Calculated properties

NbC (P63/mmc)
functional: BLYP
density of states within about 0.2 eV of the Fermi level: 0.518 states/eV per atom

B2 AuZn (Pm-3m), uniaxial [111] strain of +1%, laterally clamped
functional: DFT (PBE)
density of states within about 0.2 eV of the Fermi level: 0.238 states/eV per atom
mean Fermi velocity: 15.36 10⁵ m/s
Drude plasma energy (mean over directions): 9.425 eV
Drude plasma energy (in the basal plane): 9.395 eV
Drude plasma energy (along c): 9.483 eV
resistivity times mean free path, ρλ (mean over directions): 8.414 10⁻¹⁶ Ω m²

tetragonal YC2, at 12 gigapascals
functional: r2SCAN+SOC
density of states within about 0.2 eV of the Fermi level: 0.225 states/eV per atom
mean Fermi velocity: 10.20 10⁵ m/s

Ta3Ru2Ti (P4/mmm)
functional: DFT (LDA)
density of states within about 0.2 eV of the Fermi level: 0.720 states/eV per atom

Ag, +1.5% shear, axes [001] and [110]
functional: DFT (PBE)
remark: doubtful
density of states within about 0.2 eV of the Fermi level: 0.275 states/eV per atom
energy relative to the unstrained cell: 0.138 meV/atom

B2 YMg
functional: TPSS
density of states within about 0.2 eV of the Fermi level: 1.274 states/eV per atom
mean Fermi velocity: 3.036 10⁵ m/s

silver subfluoride (Ag2F)
functional: RPBE
density of states within about 0.2 eV of the Fermi level: 0.119 states/eV per atom

AlZrCN (R3m)
functional: LDA (VWN)
density of states within about 0.2 eV of the Fermi level: 0.051 states/eV per atom

hcp Zr, at 6 gigapascals
functional: optB86b-vdW
density of states within about 0.2 eV of the Fermi level: 1.006 states/eV per atom
mean Fermi velocity: 3.507 10⁵ m/s

CuY (Pm-3m)
functional: PBE+SOC
density of states within about 0.2 eV of the Fermi level: 0.581 states/eV per atom
mean Fermi velocity: 5.799 10⁵ m/s

TaMo3 (Cmmm)
functional: DFT (LDA)
density of states within about 0.2 eV of the Fermi level: 0.473 states/eV per atom
mean Fermi velocity: 7.304 10⁵ m/s

fcc Ca, (001)-plane biaxial strain: -4.5%
functional: PBE+D3(BJ)
density of states within about 0.2 eV of the Fermi level: 1.231 states/eV per atom
mean Fermi velocity: 3.331 10⁵ m/s
Drude plasma energy (mean over directions): 3.671 eV
Drude plasma energy (in the basal plane): 3.718 eV
Drude plasma energy (along c): 3.576 eV
resistivity times mean free path, ρλ (mean over directions): 13.57 10⁻¹⁶ Ω m²